Simulation summary

With PBEsol on r2SCAN geometries, we obtain for Au-site Mn at the energy barrier top for 1/6[11$\bar{2}$] shear on (111) in cubic Au in #225 (remark: not checked against measurements) a ΔE$_{seg}$ (site adjacent to the fault plane, nearest position, negative = segregation favored) of 0.058 eV and a minimum segregation energy among sites near the fault, negative if attractive of -0.001 eV.
Calculations on Al solute atom at an Ru lattice site near the I1 SF on (0001) of hexagonal Ru in #194 with RPBE on r2SCAN geometries (remark: not checked against measurements; the reference site may not be converged) yield a ΔE$_{seg}$ (site adjacent to the fault plane, nearest position, negative = segregation favored) of -0.239 eV.
Calculations on Ge on Ta's site at the coherent twin boundary on (112) in Ta in Im-3m (after sliding sideways from the ideal structure) with PBEsol on r2SCAN geometries (remark: not checked against measurements) yield a ΔE$_{seg}$ (site adjacent to the fault plane, nearest position, negative = segregation favored) of -0.166 eV.
With PBEsol on r2SCAN geometries, we obtain for Mg on W's site at the stacking fault on (110) in WSi2 in I4/mmm (with a shift of 1/4[1-11]) (remark: not checked against measurements) a ΔE$_{seg}$ (site adjacent to the fault plane, nearest position, negative = segregation favored) of 0.088 eV and a minimum segregation energy among sites near the fault, negative if attractive of -0.207 eV.
Calculations on substitutional Ca on the Al site at the (11$\bar{2}$0) prismatic stacking fault in hexagonal Al1 N1 in #186 (with a shift of 1/2[1-101], charge -1) with PBEsol on r2SCAN geometries (remark: not checked against measurements) yield a ΔE$_{seg}$ (site adjacent to the fault plane, nearest position, negative = segregation favored) of -0.650 eV.
With RPBE on r2SCAN geometries, we obtain for Sc on Al's site at the antiphase boundary on (112) in NiAl in Pm-3m (with a shift of 1/2[11-1]) (remark: not checked against measurements) a ΔE$_{seg}$ (site adjacent to the fault plane, nearest position, negative = segregation favored) of -0.260 eV.
With HSE06 on r2SCAN geometries, we obtain for substitutional Sc on the Zn site at the (111) intrinsic stacking fault in cubic Se1 Zn1 in #216 (charge +1) (remark: not checked against measurements) a dopant segregation energy at the site closest to the fault plane, taken from the side of the polar fault with the lower dopant energy, negative values meaning segregation is favored of -0.052 eV.
With HSE06 on r2SCAN geometries, we obtain for Si solute atom at an In lattice site near the I1 SF on (0001) of hexagonal In1 N1 in #186 (charge +1) (remark: not checked against measurements) a dopant segregation energy at the site closest to the fault plane, taken from the side of the polar fault with the lower dopant energy, negative values meaning segregation is favored of 0.036 eV and a minimum segregation energy over sites near the planar fault, for the side of the polar fault on which the defect has the lower energy, negative if bound to the fault of -0.002 eV.